| crystal | space group | case | method | remark | result |
|---|---|---|---|---|---|
| Cu4YLa3S4Te4 | P1 | - | GGA-PBEsol | - | calculated bandgap energy 0.4 eV |
| ordered CdS0.25Se0.75 | C2/m | neutral vacant selenium site (Va_Se) (site 1 of 2), 32-atom supercell, elemental reference states | GGA-PBEsol | doubtful: it relaxed to a cell whose proportions differ from the given one's by over 8% | E_form 1.5 eV |
| ordered Ga0.2Al0.8As0.4Sb0.6 | R3m | - | mBJ | - | calculated largest spacing between adjacent energy levels near the Fermi level 0.910 eV; calculated ε(lowest unoccupied) − ε(highest occupied) 0.910 eV |
| HfWO5 | P1 | - | r²SCAN | - | lattice constant a 3.856 Å; lattice parameter b 3.857 Å; unit cell dimension c 6.537 Å; density 7.642 g cm⁻³; mean distance to the closest neighbouring atom 1.879 Å; average distance from Hf to the nearest atom 1.969 Å |
| Pb7Se4Te3 | Cm | phosphorus atom occupying a selenium lattice site (P_Se) (site 2 of 4), substituted fraction x = 1/12 | r²SCAN | doubtful: it includes the strain energy of another functional's geometry | substitution energy E_sub 2.0 eV |
| AlFe2W | P4/mmm | - | r²SCAN | - | electronic density of states near the Fermi level (within about 0.4 eV) 0.806 states/eV per atom |
| Pd3NiSe8 | C2/m | - | OFR2 | - | electronic density of states near the Fermi level (within about 0.4 eV) 0.410 states/eV per atom |
| Al3NiTa2 | P63/mmc | (10-10) face, film 4.4 angstroms in thickness | LDA | - | electron work function 4.1 eV |